BaAg3P (P3m1) by r2SCAN → ΔHf -0.4 eV per atom
layered perovskite cesium antimony bromide by HSE06 → ΔHf -1.3 eV per atom
CoInTeO5 (P-1) by r²SCAN+U+rVV10 → ΔHf -1.4 eV per atom
TiTaCr (P3m1) by r2SCAN → ΔHf 0.1 eV per atom
TbSn3Bi5 (P4/nmm) by r²SCAN+rVV10 → ΔHf -0.2 eV per atom
MgSb2SiTe6 (R-3m) by r²SCAN+rVV10 → ΔHf -0.2 eV per atom
FeGa3O6 (P-6m2) by r²SCAN+rVV10 → ΔHf -1.9 eV per atom
Sc4Te5 (P63/mmc), no spin by r²SCAN+rVV10 → ΔHf -1.4 eV per atom
MnTiTe2 (Pbcn) by r²SCAN+rVV10 → ΔHf -0.7 eV per atom
SnVO2 (P-3) by r²SCAN+U+rVV10 → ΔHf -1.9 eV per atom
BaLa2Re4O12 (Pm) by HSE06 → ΔHf -2.1 eV per atom
PrPtSi (P63/mmc) by r2SCAN → ΔHf -1.2 eV per atom
Mn(SH)Br (P3m1) by r²SCAN+rVV10 → ΔHf -0.8 eV per atom
CoMnTa2Te4 (Pmn21) by r²SCAN+rVV10 → ΔHf -0.3 eV per atom
Ti2MoN4 (Cmcm) by r2SCAN → ΔHf -1.1 eV per atom
Sc4MgSi2 (Pbcm) by r2SCAN → ΔHf -0.6 eV per atom
Ti2RuO5 (Pmn21) by r²SCAN+U → ΔHf -2.7 eV per atom
Zn4SbAsI2 (I-4) by HSE06 → ΔHf -0.4 eV per atom
SrIrAs (I41md) by r2SCAN → ΔHf -0.8 eV per atom
BaYO(BO3) (Ama2) by r2SCAN → ΔHf -3.3 eV per atom
SrLa2NiTe5 (P4/nmm) by r2SCAN → ΔHf -1.4 eV per atom
antimony trioxide (Fd-3m), no spin by r²SCAN+rVV10 → ΔHf -1.4 eV per atom [experiment: Sb2O3 (A (low-temperature solid), Fd-3m): formation enthalpy = -171 kcal/mol (298 K)]
Fe5AsN4 (I-4) by r²SCAN+rVV10 → ΔHf -0.1 eV per atom
Zr3Ta2Ga2Si (Cmcm) by r2SCAN → ΔHf -0.7 eV per atom
NbFe2 (P63/mmc) by r²SCAN+rVV10 → ΔHf 0.0 eV per atom [experiment: NbFe2 (C14, P63/mmc): formation enthalpy = -61.4 kJ/mol]
Ti2WMo2Mn6In (Immm) by r2SCAN → ΔHf 0.1 eV per atom
NiZrWN4 (Pnma) by r2SCAN → ΔHf -0.7 eV per atom
Co4MnO8 (P21/c) by HSE06 → ΔHf -1.3 eV per atom
CaNiScO4 (P-1) by r²SCAN+U → ΔHf -2.7 eV per atom
Sr2MgIn2N4 (C2/m) by r2SCAN → ΔHf -0.6 eV per atom
SrLa2CoO6 (P21/c) by r²SCAN+U → ΔHf -2.8 eV per atom
IrO(AsO4) (C2/c) by r²SCAN+rVV10 → ΔHf -1.0 eV per atom